Calculations on a sheet of PbSnBr6 in R3 (2 layers) with HSEsol yield a theoretical minimum direct band gap of 2.595 eV.
Calculations on the point defect Bi_{W} in WTa3N4 in P-6m2, #187 (1 in 4) with SCAN (remark: doubtful: it includes the strain energy of another functional's geometry) yield an energy of substitution of 4.47 eV.
With DFT-HSE06, we obtain for the AlSc2YN4 (010) surface in C2/m, #12 (8.0 Å film) an ionisation energy of 3.90 eV.
Calculations on the ordered Ga0.8Al0.2As (010) surface in Cm, #8 (8.2 Å film) with MACE-MPA-0 (machine-learned potential) yield a surface formation energy of 0.58 J m-2.
Calculations on AlIn2PAs2 in P3m1, #156 with MACE-MPA-0 (machine-learned potential) yield a c44 of 22.13 GPa, a νH of 0.318, a Vickers hardness (empirical model) of 3.895 GPa, a polycrystalline longitudinal sound velocity of 4.585 km s⁻¹, a polycrystalline transverse sound velocity of 2.370 km s⁻¹ and a Debye temperature ΘD from the average sound velocity of 265.4 K.
As measured, bulk Ni (phase not stated) has a band gap of 0 eV (a metal, no gap). Calculations on the hcp nickel (0001) surface (16.3 Å film) with WC yield a theoretical E_gap of 0.00 eV.
With DFT-PBE, we obtain for the NiCo2Fe3 (110) surface in P4/mmm, #123 (4.1 Å film) a surface formation energy of 2.00 J m-2.
As measured, bulk HfSiO4 (amorphous) has a band gap of 6.0 eV. Calculations on the (110) surface of HfSiO4 in I41/amd (9.4 Å film) with DFT-PBE yield a theoretical E_gap of 4.40 eV.
Calculations on the ordered Zr0.5Hf0.5N (110) surface in P4/mmm, #123 (9.1 Å film) with DFT-PBEsol yield a surface formation energy of 1.70 J m-2.
Calculations on H substituting for O (next to 1 Mo) in WMoO6 in P4/n (1 in 24) with DFT-PBE (remark: doubtful: the cells may differ in a second way, such as a distortion that only some of them made, so their differences needn't come from the stated change) yield an energy of substitution of 2.92 eV.
With DFT (LDA), we obtain for the MnP-type nickel germanide (100) surface (7.9 Å film) a near-Fermi-level density of states (DOS, window half-width ≈ 0.2 eV) of 0.529 states/eV per atom.
Calculations on the NbTaAsP (010) surface in Pc, #7 (14.5 Å film) with DFT-r2SCAN yield a surface formation energy of 1.98 J m-2.
With DFT-PBEsol, we obtain for the GaInPAs (010) surface in Cm, #8 (8.1 Å film) an average nearest-neighbor distance of 2.419 Å, a film thickness measured between the outermost atomic centers of 6.875 Å and a minimum interatomic distance of 2.329 Å.
Calculations on the neutral point defect As_{Al} in AlGaPAs in R3m, #160 (28-atom cell) with DFT-r2SCAN yield a mean outward relaxation of the nearest neighbours around the defect of 0.144 Å and a maximum host-atom displacement Δr_max of 0.190 Å.
Calculations on ordered Hf0.5Zr0.5Si in P21/m, #11 with PET-MAD-S 1.6 (machine-learned potential) yield a volume of 17.3 Å^3/atom.
With AM05, we obtain for the α-tungsten disilicide (101) surface (9.0 Å film) (remark: doubtful: it includes the strain energy of another functional's geometry) a surface formation energy of 2.55 J m-2.